DFT results

* Cu6MoO8 in Pm-3: r²SCAN density of states within about 0.4 eV of the Fermi level 0.396 states/eV per atom, spin polarisation near the Fermi level 7.88 %, largest spin moment on one atom 1.405 μB
* CaCo2SiGe in I4mm, V_{Ge}^0, 25-atom cell: LDA density of states within about 0.4 eV of the Fermi level 0.676 states/eV per atom
* Ir3Si (iridium silicide) in I4/mcm, Bi_{Si}, 12.5% Bi: LDA (remark: doubtful: the average over energy may be far from the value at the Fermi level itself, and can even change the other way) density of states within about 0.4 eV of the Fermi level 0.596 states/eV per atom
* CsCl-type nickel monoaluminide: LDA density of states within about 0.4 eV of the Fermi level 0.418 states/eV per atom
* Hf7TiC8 in P4/mmm, neutral O interstitial, 32-atom cell: rev-vdW-DF2+U (remark: doubtful: the average over energy may be far from the value at the Fermi level itself, and can even change the other way) density of states within about 0.4 eV of the Fermi level 0.135 states/eV per atom
* NaPt3O4 (sodium platinum oxide) in Pm-3n: r2SCAN+rVV10 density of states within about 0.4 eV of the Fermi level 0.172 states/eV per atom
* In4GeS3 in I4/mmm, V_{In}^0 (next to 2 Ge and 4 S), 32-atom cell: GGA-PBEsol density of states within about 0.4 eV of the Fermi level 0.235 states/eV per atom
* Bi2Pd intermetallic in Pa-3, Pb_{Bi}, 1 in 16: MS-PBEl density of states within about 0.4 eV of the Fermi level 0.484 states/eV per atom
* BaAgGa3 in I4mm, neutral Ga-on-Ag antisite, 25-atom cell: HSE density of states within about 0.4 eV of the Fermi level 0.357 states/eV per atom
* LaYMn4Si4 in P4/mmm, neutral Si-on-Mn antisite, 30-atom cell: GGA-PBEsol density of states within about 0.4 eV of the Fermi level 0.642 states/eV per atom, spin polarisation near the Fermi level -14.00 %, net spin moment of the cell 18.91 μB, largest spin moment on one atom 2.014 μB
* Eu2NiCuAl4 intermetallic in Pm: GGA-PBEsol density of states within about 0.4 eV of the Fermi level 2.030 states/eV per atom, spin polarisation near the Fermi level 75.86 %, largest spin moment on one atom 6.724 μB
* Ti2Ni3Cu intermetallic in P-3m1, Ni_{Ti}^0, 36-atom cell: GGA-PBEsol (remark: doubtful: a reported test of magnetic order or of stability may not show what is said of it) density of states within about 0.4 eV of the Fermi level 0.801 states/eV per atom
* LaGeI in P-3m1, Ge_{i}^0, 24-atom cell: rVV10 density of states within about 0.4 eV of the Fermi level 0.336 states/eV per atom
* Ni5Ga6 intermetallic in C2/m, V_{Ni}^0 (site 2 of 3), 33-atom cell: HSE density of states within about 0.4 eV of the Fermi level 0.296 states/eV per atom
* PdCu2Sn2 intermetallic in P-6m2, Zn_{Pd}, 1 in 6: r²SCAN density of states within about 0.4 eV of the Fermi level 0.321 states/eV per atom
* Zr5FeSb3 (zirconium iron antimonide) in P6_3/mcm, Bi_{Sb}, 1 in 12: r²SCAN density of states within about 0.4 eV of the Fermi level 0.603 states/eV per atom, spin polarisation near the Fermi level 5.29 %, largest spin moment on one atom 2.446 μB